{"compound": "Rb2SeBr4", "space_group": "I4/mmm, #139", "method": "SG4", "εs": 7}
{"compound": "BiTlF6", "space_group": "R-3, #148", "system": "ε_biax = +1.2% in the (10-10) plane", "method": "r2SCAN meta-GGA", "εs": 11}
{"compound": "Ba2CoIr3As4", "space_group": "C222, #21", "method": "HSE06 hybrid DFT", "mean density of states in a window of roughly ±0.4 eV centred on EF [states/eV per atom]": 0.365, "near-EF spin polarization [%]": 10.61, "highest spin moment of any atom [μ_B]": 1.620, "ΔE_mix vs. I4/mmm BaIr2As2 and I4/mmm BaCo2As2 [meV/atom]": -43.28}
{"compound": "Pb2SiO4", "space_group": "I4/mmm, #139", "method": "vdW-DF3-opt2", "remark": "without LO-TO splitting", "highest optical phonon frequency at Γ [cm^-1]": 635}
{"compound": "Zn7S6Te", "space_group": "Imm2", "method": "PBEsol+D3(BJ)", "direction-averaged hole mass mh (harmonic mean) [m_0]": 0.369}
{"compound": "KNaBa2Br6", "space_group": "R3, #146", "system": "ε_biax = -1.5% in the (0001) plane", "method": "GW (G0W0 from r2SCAN)", "calculated band gap [eV]": 7.2}
{"compound": "YVS4", "space_group": "P-1", "system": "at 1 GPa", "method": "HSE06+D3", "calculated direct band gap [eV]": 2.428}
{"compound": "NbNiCo4", "space_group": "F-43m", "system": "on the lattice of NbIrCo4", "method": "SOGGA", "magnetic moment per atom [μ_B/atom]": 0.7}
{"compound": "wurtzite CdTe", "space_group": "P63mc", "system": "+0.5% uniaxial strain along [0001]", "method": "DFT-LDA", "energy difference ΔE with respect to the unstrained lattice [meV/atom]": 0.037, "σ (uniaxial, tension positive) [GPa]": 0.298}
{"compound": "Na2ThAs2", "space_group": "P-3m1", "system": "+2.4% biaxial strain in the (11-20) plane", "method": "r2SCAN meta-GGA", "remark": "without LO-TO splitting", "highest optical phonon frequency at Γ [cm^-1]": 191}
{"compound": "Li6S2Se", "space_group": "I4/mmm, #139", "method": "PET-OMat-S (machine-learned potential)", "V/N [Å³/atom]": 16}
{"compound": "Sn2Mn2S3Te", "space_group": "Pm, #6", "method": "HSEsol", "magnetic moment per atom [μ_B/atom]": 0.0}
{"compound": "Sc2InY3N6", "space_group": "P-3m1, #164", "method": "r2SCAN meta-GGA", "lowest optical phonon frequency at Γ (imaginary shown as negative) [cm^-1]": 77.59, "κl,avg (300 K) [W/m-K]": 10.12, "κph(300 K) perpendicular to the c axis [W/m-K]": 11.23, "phonon thermal conductivity along the c-axis at 300 K [W/m-K]": 7.908, "direction-averaged lattice contribution to the thermal conductivity at 300 K with every element isotopically pure [W/m-K]": 10.12}
{"compound": "Na2GeBr2Cl2", "space_group": "Cmmm, #65", "method": "rev-vdW-DF2", "V/N [Å³/atom]": 27}
{"compound": "half-Heusler ZrRuTe", "system": "uniaxial ε_[111] = +2.4%, ε⊥ = 0", "method": "PET-OMat-S (machine-learned potential)", "lowest optical phonon frequency at Γ (imaginary shown as negative) [cm^-1]": 160.6}
{"compound": "GaAl3N4", "space_group": "R-3m, #166", "method": "PET-OMat-S (machine-learned potential)", "V/N [Å³/atom]": 9}